First-principles data

Compound; Space group; Case; Method; Total magnetic moment in charge state 0 [Bohr magnetons]; Total magnetic moment in charge state -1 [Bohr magnetons]
HfO2; Pca21; La on Hf's site; HSE06; 1; 0